crystal  symmetry  functional  remark  result
Ba2MnF7  C2/c  r2SCAN+U  -  largest atomic moment 3.26 μB; lead of parallel spins over the best other order -19 meV per magnetic atom
Y₄AgGa₃  P1̄, #2  r2SCAN meta-GGA  the magnetic order is undecided  largest atomic moment 0.12 μB; magnetisation 0.06 T; size of the spin polarisation at Fermi level 28 %